First-principles data

DFT (PBEsol) predicts that Mg$_{3}$IrGa$_{3}$Ge$_{2}$ (space group P$\bar{6}$2m) has a volume of 17.4 A^3/atom.
DFT (PBEsol) predicts that the (110) face of ZrTiCoPd (space group P4mm) (4.2 Å slab) has a surface energy of 1.78 J/m2.
DFT (r2SCAN) predicts that Ga substituting for Ge in Cu2GeSSe2 (space group Cm) (1 in 5) has a unit-cell parameter a of 6.697 Å, a b-axis length of 11.60 Å, a lattice constant c of 3.836 Å, an average nearest-neighbor distance at the 4-coordinate dopant site of 2.388 Å and a relative change in mean atomic volume of -0.479 %.
CHGNet 0.3.0 (machine-learned potential) gives the (110) surface of BaPdO3 (space group C2/m) (9.7 Å film) a surface energy of 0.35 J/m2.
DFT (r2SCAN) predicts that TiSi$_{2}$ (space group C2/c) has a DOS near E$_{F}$ (about ±0.4 eV) of 0.264 states/eV per atom.
SevenNet-l3i5 (machine-learned potential) predicts that a F$_{B}$ center in AlB2-type YB$_{2}$ (space group P6/mmm) (substituted fraction x = 1/36) has a substitutional energy of -1.82 eV.
DFT (r2SCAN) gives a neutral Vac$_{Ga}$ center (site 6 of 8) in a sheet of Ga$_{4}$Te$_{2}$SeS (simulation box of 32 atoms) a height difference Δz between the highest and lowest atoms of 5.483 Å, an average nearest-neighbor outward relaxation at the defect site of -0.203 Å and a largest displacement of a host atom of 1.237 Å.
HSE06+D3 gives a freestanding sheet of ScSbSe$_{3}$ (space group P2$_{1}$/m) (1-layer) a ⟨d$_{NN}$⟩ of 2.668 Å, a height difference Δz between the highest and lowest atoms of 6.605 Å, a unit-cell parameter a of 3.881 Å and a b-axis length of 6.982 Å.
hybrid DFT (HSE06) gives a (010) thin film of Mg$_{5}$CdS$_{6}$ (around 11 Å thick, {110} surface in the parent cubic setting) an electron affinity (EA) of 3.08 eV.
DFT (LDA) predicts that a neutral Vac$_{Ru}$ center in HfCrRuAl (space group F$\bar{4}$3m) (32-atom supercell, referenced to the pure elements) (remark: doubtful: it includes the strain energy of another functional's geometry) has a formation energy of 3.52 eV.
SCAN+rVV10 gives MgSc$_{4}$Cu$_{5}$ (space group P4/mmm) a DOS near E$_{F}$ (about ±0.4 eV) of 0.629 states/eV per atom.
r2SCAN+D3(BJ) predicts that SrCa$_{5}$Ga$_{4}$P$_{8}$ (space group C2) has an average electron effective mass of 0.40 m0.